Simulation summary

Within harmonic transition-state theory on optB88-vdW//rev-vdW-DF2, the step in which adsorbed Ta(CH3)3Cl2 and adsorbed AlI3 react to give adsorbed Ta(CH3)3Cl and adsorbed AlClI3 on Al-terminated Al3Ta(110) (remark: the same calculation in rev-vdW-DF2 missed its lab check on barriers; an adsorbed state has a lower form, perhaps behind a barrier; no saddle was found on the path; further bonds break past the saddle) is found to have a common logarithm of the rate constant of the forward reaction in s⁻¹ per site, at 200 °C and unit coverages of 8.5, a common logarithm of the rate constant of the forward reaction in s⁻¹ per site, at 300 °C and unit coverages of 9.7 and a common logarithm of the rate constant of the forward reaction in s⁻¹ per site, at 400 °C and unit coverages of 10.5.
the reaction Al(Me-amd)(C2H5)2* → Al(C2H5)2* + Me-amd* on Al-terminated RuAl(100) (Me-amd: N,N'-dimethylacetamidinate) was studied in harmonic transition-state theory on RPBE//rev-vdW-DF2, where its lg(k_fwd/s⁻¹) at 200 °C equals 9.5, its lg(k_fwd/s⁻¹) at 300 °C equals 10.2, its lg(k_fwd/s⁻¹) at 400 °C equals 10.7, its lg(k_rev/s⁻¹) at 300 °C, site-normalised, unit coverages equals 4.7 and its log10 of the reaction probability per incident gas molecule at 300 °C equals -13.0.
Within harmonic transition-state theory on RPBE//rev-vdW-DF2, the reaction Al(N(CH3)2)I* → AlI* + N(CH3)2* on Al-terminated θ-CuAl2(001) is found to have a lg(k_fwd/s⁻¹) at 200 °C of 3.8, a lg(k_fwd/s⁻¹) at 300 °C of 5.6, a lg(k_fwd/s⁻¹) at 400 °C of 6.8 and a lg(k_rev/s⁻¹) at 300 °C, site-normalised, unit coverages of 10.0.
surface decomposition of SiI2* to SiI* + I* on the Si termination of TiSi2(111) in the C54 phase was studied in harmonic transition-state theory on optB88-vdW//rev-vdW-DF2 (remark: the same calculation in rev-vdW-DF2 missed its lab check on barriers), where its lg(k_fwd/s⁻¹) at 200 °C equals 8.5, its lg(k_fwd/s⁻¹) at 300 °C equals 9.2, its lg(k_fwd/s⁻¹) at 400 °C equals 9.7, its lg(k_rev/s⁻¹) at 300 °C, site-normalised, unit coverages equals 8.8 and its log10 of the reaction probability per incident gas molecule at 300 °C equals 0.0.